HSE06 run on FeNi2Cu (space group P4/mmm, no. 123), at the lattice parameters of FePd2Cu (remark: without LO-TO splitting) finished: highest phonon wavenumber at q = 0 (without LO–TO splitting) = 205 cm^-1
PBEsol run on BaCu2P4 (space group Fddd, no. 70), at the lattice parameters of BaAu2P4 (remark: without LO-TO splitting) finished: highest phonon wavenumber at q = 0 (without LO–TO splitting) = 420 cm^-1
r2SCAN run on Sr2ZrTiO6 (space group C2/m, no. 12), (001) biaxial strain, ε = +1.6% finished: atomic volume = 13.2 Å^3/atom
vdW-DF2 run on TiPd2 (space group I4/mmm, no. 139), [100] axis strained uniaxially by +2% finished: atomic volume = 16.8 Å^3/atom
SevenNet-0 (machine-learned potential) run on TaWNb (space group Amm2, no. 38) finished: atomic volume = 17.5 Å^3/atom
PBEsol+DMFT run on TaPd (space group P4/nmm) finished: highest long-lived on-site d-electron moment in the paramagnetic (PM) phase = 0.020 Bohr magnetons, largest unscreened (instantaneous) d-shell local moment = 0.820 Bohr magnetons, quasiparticle mass renormalization = 1.008
rev-vdW-DF2 run on FePt2Ni (space group P4/mmm, no. 123) finished: magnetic moment per atom = 1.16 μB per atom
AM05 run on Cr2Ni (space group Fd-3m, no. 227) finished: ΔEf = 0.27 eV per atom
PBEsol run on Mg4P6Sb12S (space group I-43m, no. 217) finished: wavenumber of the lowest-lying optical phonon at the Brillouin zone centre (negative if imaginary) = -56.87 cm^-1
HSE06 run on HgSb2S4 (space group C2/m, no. 12) (remark: doubtful: the result may have an error that comes from the set-up or the analysis) finished: mean radius of the first coordination shell around the antimony site = 2.780 Å
PBEsol run on Hg2Cd4S3Se3 (space group P3m1, no. 156) finished: atomic volume = 26.6 Å^3/atom
PET-OMat-S (machine-learned potential) run on PdGaSn (space group F-43m) finished: frequency of the highest optical mode at Γ in the computed cell = 168.4 cm^-1